Computed values

compound & space group & case & theory & remark & result \\
\hline
NbCdBr4 & C2/m & - & HSE06+D3(BJ) & - & V/N 25.5 Å³/atom \\
MgScAlHfN$_{4}$ & P2/m & - & PET-OMAD-S (machine-learned potential) & - & bulk modulus K 216 GPa \\
CoMg intermetallic & Pm$\bar{3}$m & - & DFT-HSE06 & - & magnetization M 0.94 μ_B/atom \\
ordered CdS$_{0.8}$Te$_{0.2}$ & P3m1 & - & MACE-MPA-0 (machine-learned potential) & - & bulk modulus K 44 GPa \\
Ag$_{2}$HgSiSe$_{4}$ & I$\bar{4}$2m & applied [110]–[001] shear of +2.25% & DFT-PBEsol & without LO-TO splitting & highest phonon wavenumber at q = 0 (without LO–TO splitting) 395 1/cm \\
HfVInC (hafnium vanadium indium carbide) & P$\bar{3}$m1 & - & DFT (LDA) & - & DOS within ~0.2 eV of E$_{F}$ 0.573 states/eV per atom \\
NiCu$_{2}$Si (nickel copper silicide) & I$\bar{4}$m2 & - & DFT-PBEsol & - & DOS within ~0.2 eV of E$_{F}$ 0.436 states/eV per atom; mean Fermi speed 6.561 10⁵ m/s; polycrystalline shear modulus in the Voigt-Reuss-Hill approximation 56.77 GPa; Young's modulus E in the Hill approximation 155.2 GPa; elastic constant C$_{11}$ 236.2 GPa; elastic constant C$_{12}$ 160.7 GPa \\
BaAl$_{2}$H$_{2}$ (barium aluminum hydride) & P$\bar{3}$m1 & lattice fixed to that of BaGa$_{2}$H$_{2}$ & LDA (VWN) & - & calculated band-gap energy 0.00 eV \\